First-principles data

compound; space group; case; functional; remark; result
the reaction Al(EtCp)(CH3)* → Al(EtCp)* + CH3* on Al-terminated Ni2Al3(10-11); -; -; harmonic transition-state theory on rev-vdW-DF2; "this method missed its lab check on barriers; an adsorbate's ring lies on the surface, and has nearly left its metal; the barrier may be too low, as DFT didn't follow the whole path"; "log10 of the forward rate constant in s⁻¹ at 200 °C 9.1; log10 of the forward rate constant in s⁻¹ at 300 °C 9.9; log10 of the forward rate constant in s⁻¹ at 400 °C 10.5"
one Sc atom on free-standing monolayer 1T-PtS2 with two S vacancies, one in each face and as close as they can be; -; -; RPBE on r2SCAN+rVV10 geometries; "the same calculation in r2SCAN+rVV10 missed its lab check; the empty opening is metastable; a lower state that displaces an atom of the sheet isn't counted"; "E_ads at the most favorable site, referenced to the isolated atom, positive for binding 5.96 eV; energy at the most stable site relative to an adatom on the pristine sheet -2.32 eV"
Hf(NH2)Cp2Cl2 adsorbed on Hf/N-terminated HfN(100); -; -; rev-vdW-DF2; "this method missed its lab check; an adsorbate's ring lies on the surface, and has nearly left its metal"; energy of formation from Hf(s), CH₄(g), HCl(g), NH₃(g) and H₂(g) 3.06 eV
amorphous-phase LaAlO₃; -; reaction La-O + HCl → La-Cl + H-O of one molecule with one La-O bond, one 2.5 Å bond, chosen for its low-lying saddle point, between the attacked La (bonded to 6 O) and the leaving O (bonded to 1 Al and 3 La, at 91°, 111° and 141° to the bond); PBE0-D3(BJ) on r2SCAN+rVV10 geometries; a learned potential made the glass; calculated zone-center band gap of the bare supercell before adding the molecule 6.00 eV
h-boron nitride; P6₃/mmc; complex of a C atom occupying a N lattice site and H at an interstitial site, at the measured lattice, charge -1, spin 1/2, about C3v symmetry, nucleus: N with 3 B at 1.43 to 1.45 Å, 3.02 Å from the atom with the most spin, mean of 6 alike; r2SCAN on HSE06 geometries; "this charge is never the stable one; in a test radical the isotropic part was over 25% off the all-electron value"; "¹⁴N Fermi contact hyperfine constant -1.01 MHz; ¹⁴N anisotropic hyperfine constant b (A∥ = a + 2b) 0.10 MHz"
*AlClI₃ → *AlClI₂ + *I on NiAl(100) (Al-terminated); -; -; harmonic transition-state theory on rev-vdW-DF2; "this method missed its lab check on barriers; an adsorbate has partly split"; "log10 of the forward rate constant in s⁻¹ at 200 °C 11.8; log10 of the forward rate constant in s⁻¹ at 300 °C 11.8; log10 of the forward rate constant in s⁻¹ at 400 °C 11.9"
p(2×2) asymmetric-dimer phase of bare Ge(100); -; band of the Ge-Cl stretch of Cl bonded to Ge (2 modes per cell) at the reacting site after the step MoO2Cl* → MoO2* + Cl* (earlier: MoO2Cl2 dissociates at its bond to Cl), cell area 1.3 nm²; r2SCAN+rVV10; the product may have lower forms; "mean bond distance of the stretching bonds 2.181 angstrom; Cartesian interatomic force constant along the bond 11.9 eV/Å²"
stibnite diantimony trisulfide; Pnma; Sr atom occupying a Sb lattice site, 4c Wyckoff site, 6-fold coordinated by sulfur at 2.84 Å on average, optimal growth conditions for incorporation, strontium and antimony chemical potentials of -5.2 and -0.8 eV relative to the pure elements; r2SCAN+rVV10 with HSE06 band edges; not checked against measurements; "E_form at the VBM (q = +1) 0.21 eV; E_form at the VBM (q = -1) 1.11 eV; E_form (EF at midgap) 0.20 eV"